Calculated properties

| crystal | space group | system | theory | remark | result |
|---|---|---|---|---|---|
| the reaction Al(CH3)2Br* → Al(CH3)2* + Br* on Mo(110) | - | - | harmonic transition-state theory on r2SCAN+rVV10//rev-vdW-DF2 | the same calculation in rev-vdW-DF2 missed its lab check on barriers; an earlier saddle may be higher; a reactant or product has no intact minimum | log10 of the site-normalized backward rate constant in s⁻¹ at unit coverages, 300 °C 10.3 |
| gaseous Rh(Me-amd)2 | - | name: bis(N,N'-dimethylacetamidinato)rhodium | binary-encounter-Bethe (BEB) theory on Hartree-Fock orbitals with an ωB97M-V threshold | not checked against measurements; Hartree-Fock's electronic state may differ from DFT's | electron-impact ionization rate constant (Maxwellian EEDF, Te = 2 eV) 1.7e-15 m³/s; electron-impact ionization rate constant (Maxwellian EEDF, Te = 3 eV) 9.5e-15 m³/s; electron-impact ionization rate constant (Maxwellian EEDF, Te = 5 eV) 5e-14 m³/s; electron-impact ionization rate constant (Maxwellian EEDF, Te = 10 eV) 2.4e-13 m³/s |
| one F atom replacing one Si atom 1.9 Å under the Si-terminated (10-12) face of TaSi2 | - | F displaced from the lattice site after relaxation | rev-vdW-DF2 | this method missed its lab check on pure metals | substitution energy of F for Si (F referenced to gas-phase HF minus ½ H2, Si to solid Si) 1.56 eV; segregation energy ΔE_seg referenced to a like site 4.2 Å beneath the surface (negative values favour this site) -1.39 eV |
| the gas-phase dissociative ionization e⁻ + MeNH2 → CH3 + NH2⁺ + 2 e⁻ | - | parent molecule: methylamine | r2SCAN-D4//ωB97X-D3(BJ) | - | 0 K thermochemical limit for the reaction 14.31 eV |
| HfO2 | P42/nmc | interstitial Ni | G₀W₀@r2SCAN + r2SCAN relaxation energies | a lower state may be missing; less sure for a partly filled d or f shell; the host's gap may be too narrow; not converged with the cell's size; not checked against measurements | (0/-2) thermodynamic transition level above the valence band edge 5.19 eV |
| amorphous 3:1:1 indium-gallium-zinc oxide | - | O atom (bonded to 3 In; 3.14 Å from the defect) at interstitial H (charge +1; as a hydroxyl; nearest metals Zn at 2.4 Å, In at 2.6 Å, Ga at 2.7 Å, In at 3.1 Å and In at 3.1 Å) | r²SCAN | not checked against measurements; a learned potential made the glass; without the cell's charged background, about 0.2 eV higher per unit of positive charge; with the core hole its sign may differ | O 1s binding energy shift without final-state effects, relative to the O average in the defect-free film -0.47 eV; initial-state O 1s core-level binding energy shift relative to the same atom in the defect-free structure 0.03 eV |
| rutile TiO2 with 3 substitutional Ga_Ti and 1 interstitial Ga in 16 formula units | - | energetically most favorable arrangement found, no external stress, P1 space group, axes of the rutile parent cell with a ≤ b, single-domain fixed-cell response at 0 K | DFT-LDA | the same calculation in r2SCAN+rVV10 missed its lab check; the rutile cell can't hold a distortion that may lower it; undoped rutile TiO2 comes out much too soft | large-signal permittivity along c over ±1 MV/cm 52.2; field-induced polarisation along c at 1 MV/cm, stiffer sense 4.49 μC/cm2; volumetric energy density stored at a c-axis bias of 1 MV/cm of the stiffer polarity 2.24 J/cm³; change in c-axis polarization on applying 1 MV/cm along c with the softer polarity 4.58 μC/cm2; stored energy density W at E = 1 MV/cm (E ∥ c, softer sense) 2.30 J/cm³ |
| ZrN | Fm-3m | randomly distributed Zr vacancies, 12% of Zr sites, equivalent to 5.8 per 100 total lattice sites | GGA-PBEsol | - | ρ 6.73 g/cm3; volume change relative to the perfect crystal with the same number of lattice sites (uncertainty at least 0.5 percentage points) -1.1 % |
| aqueous [Zn(C2H3O2)(H2O)5]⁺ | - | octahedral, singlet, ligand bound by 1 carboxyl O; ligand, in any protonation state: acetate | B3LYP-D4/C-PCM with no outer waters | - | bond distance between the zinc centre and the carboxyl O donor atom 2.045 Å; distance from Zn to the nearest coordinated water oxygen 2.119 Å; max. zinc–water bond length r(Zn–Ow) 2.165 Å |
| amorphous 2:2:1 indium-gallium-zinc oxide | - | Ga atom (bonded to 5 O at 1.82 to 2.08 Å), pristine, quenched model 7 | r2SCAN with semicore states | such values missed their lab check; a learned potential made the glass | ⁷¹Ga quadrupolar coupling constant C_Q -14.9 MHz |
| alpha-quartz SiO2 | P3221 | defect pair of the H interstitial and substitutional B on the Si site (H_i–B_Si), most stable configuration of each charge state | HSE | the supercell may bias an open shell's anisotropy; not checked against measurements | min eig(Pij), elastic dipole tensor, q = +1, EF − E_VBM = 0 (positive for expansion) -5.1 eV; middle of the three eigenvalues of the elastic dipole P, charge state q = +1, Fermi level pinned at the VBM, P > 0 for expansion -2.3 eV; P1 in the +1 charge state for EF = Ev (elastic dipole principal values ordered P1 ≥ P2 ≥ P3, positive for dilatation of the crystal) -1.6 eV |
| amorphous 3:1:2 indium-gallium-zinc oxide | - | O atom (bonded to 3 In and 1 Zn; 3.57 Å from the defect) at interstitial H (charge -1; as H on metal; nearest metals In at 1.8 Å, Ga at 2.2 Å, Zn at 2.3 Å, In at 3.1 Å and In at 3.3 Å) | r²SCAN | such values missed their lab check; a learned potential made the glass; usually not the lowest form at this charge | ¹⁷O C_Q 3.80 MHz; electric field gradient asymmetry parameter 0.69 |
| low-density amorphous structure of InGaZnO4 at 4.75 grams per cubic centimetre | - | Zn atom (bonded to 4 O at 1.82 to 2.17 Å), pristine, quenched model 8 | r2SCAN with semicore states | such values missed their lab check; a learned potential made the glass | ⁶⁷Zn quadrupolar coupling constant C_Q -36.2 MHz |
| polar orthorhombic (Pca21) ZrO2 | - | (101) film at +3% biaxial strain, single domain, axis 1 the long one and 3 along the polarization as counted from fluorite | r²SCAN | not checked against measurements; functionals disagree widely | piezoelectric tensor component e33 -3.70 C/m² |
| Si | Fd-3m | ordered alloy with Ti on 1 of 16 Si sites, neutral Si15Ti cell of symmetry F-43m, in shear on (111) along [11-2], other stresses relaxed | r²SCAN | the structure may change to another form before the highest stress | strain normal to the shear plane at 21% shear strain -0.2 %; strain normal to the shear plane at 21.4% shear strain -0.4 %; strain normal to the shear plane at 21.8% shear strain -0.6 %; strain normal to the shear plane at 22.5% shear strain -0.5 %; strain normal to the shear plane at 23.5% shear strain -0.7 %; strain normal to the shear plane at 24.5% shear strain -0.9 % |
| polar Pca2₁ phase of Hf0.5Zr0.5O2 with 6.25 cat.% V and N on 3.12% of anion sites | - | zero stress, single Hf15Zr15V2O62N2 SQS, single domain, axis 1 ∥ long axis, axis 3 ∥ P (fluorite reference) | HSE | not checked against measurements | elastic stiffness coefficient c11 (Voigt notation) 286 GPa; elastic stiffness coefficient c22 (Voigt notation) 389 GPa; elastic stiffness coefficient c33 (Voigt notation) 386 GPa; elastic stiffness coefficient c23 (Voigt notation) 126 GPa; elastic stiffness coefficient c13 (Voigt notation) 79 GPa; elastic stiffness coefficient c12 (Voigt notation) 112 GPa |